Calculated properties

With r2SCAN+rVV10//rev-vdW-DF2, we obtain for the reaction Rh(C2H4)2(Cp)* → Rh(C2H4)2* + (Cp)* on Rh(211) precovered with 11.2 H per nm² (1.78 nm² cell) (remark: the same calculation in rev-vdW-DF2 missed its lab check on clean surfaces' barriers; an adsorbate's ring lies on the surface, and has nearly left its metal; an adsorbed state may be short-lived; no saddle, as the path falls straight to the products; the slab's lower magnetic state isn't used) a forward barrier on the proposed reaction coordinate, measured from the adsorbed reactant of 0.14 eV.
Calculations on the reaction Ru(PhEt)(chd)* → Ru(PhEt)* + chd* on Ru(10-15) precovered with 5.9 NH per nm² (1.69 nm² cell, PhEt: ethylbenzene, chd: 1,3-cyclohexadiene) with r2SCAN+rVV10//rev-vdW-DF2 (remark: the same calculation in rev-vdW-DF2 missed its lab check on clean surfaces' barriers; a bond is so stretched that an adsorbate may be little more than its pieces; the layer rearranges into a higher form than its reference, and a lower one may exist; an adsorbate's ring lies on the surface, and has nearly left its metal; it may split as it lands; the search may have missed a lower arrangement of the layer; no saddle, as the path falls straight to the products) yield a forward barrier on the proposed reaction coordinate, measured from the adsorbed reactant of 0.03 eV.
Calculations on the reaction SiH3N(CH3)2* → SiH2N(CH3)2* + H* on Si-terminated CoSi2(111) precovered with 5.4 Co per nm² (1.12 nm² cell) with r2SCAN+rVV10//rev-vdW-DF2 (remark: the same calculation in rev-vdW-DF2 missed its lab check on clean surfaces' barriers; may include the slab's own magnetism; an adsorbed state may be short-lived; it may split as it lands; no saddle was found on the path; the top lies below the separated reactants or products) yield a forward barrier on the proposed reaction coordinate, measured from the adsorbed reactant of -0.01 eV.
Calculations on the reaction Al(CH3CH(CH2)CH3)3* → Al(CH3CH(CH2)CH3)2* + CH3CH(CH2)CH3* on Al/Sc-terminated Al3Sc(111) precovered with 10.3 Sc per nm² (2.03 nm² cell) with RPBE//rev-vdW-DF2 (remark: the surface itself rearranges; no saddle was found on the path) yield a forward barrier on the proposed reaction coordinate, measured from the adsorbed reactant of 0.17 eV, a peak energy of the proposed reaction pathway with respect to the gaseous reactant of -1.43 eV and a change in peak energy of the proposed reaction pathway from the clean surface, both referenced to the gas phase of -2.11 eV.